Simulation summary

Calculations on Hf2ZrO6 (space group P-62m, no. 189) with r2SCAN yield a net moment of 0.00 μB/atom.

Calculations on LiMnVF6 (space group P42nm) with r2SCAN+U yield a net moment of 0.00 μB/atom.